DFT results

[transition-state theory on r2SCAN+rVV10] Ru(0001), with a quarter layer of O in hcp hollows (2×2), reaction HfCl4 → HfCl3* + Cl* at a full inhibitor layer of (dimethylamino)trimethylsilane (bound by SiMe3(NMe2) → SiC3H9* + C2H6N*; 1.1 per nm²), 1.76 nm² cell, gas at 10 Pa (remark: not checked against measurements; with estimated vibrations): Arrhenius activation energy of the surface reaction starting from the adsorbed state at 250 °C = 0.32 eV, log10 of the forward prefactor in s⁻¹ at 250 °C, with the adsorbed state as the initial state = 13.1, log k (base 10, k in s⁻¹) for the surface reaction from the adsorbed state at 250 °C = 10.1, decadic logarithm of the reverse reaction rate constant, k in s⁻¹, at 250 °C = 12.4, log10 of the site-normalized forward reaction rate in s⁻¹ at 250 °C, treating the reaction as irreversible = 4.1
[transition-state theory on r2SCAN+rVV10] a-HfO2 with 6.7 F/nm², reaction Ru(tmm)(CO)3 → Ru(tmm)(CO)2* + CO (Ru(tmm)(CO)3 = tricarbonyl(trimethylenemethane)ruthenium) at a full inhibitor layer of butanethiol (bound by BuSH + F* → C4H9S* + HF; 4.2 per nm²), 1.19 nm² cell, gas at 10 Pa (remark: not checked against measurements; a higher saddle may lie on the way; a surface atom is drawn up, over an unknown barrier; an unconfirmed saddle; one patch of a glass that a learned potential made; the slab has a lower form; with estimated vibrations): log10(r_net / s⁻¹) per site at 150 °C, competing reactions neglected = -31.4, log10(r_net / s⁻¹) per site at 250 °C, competing reactions neglected = -25.6, log10(r_net / s⁻¹) per site at 350 °C, competing reactions neglected = -21.6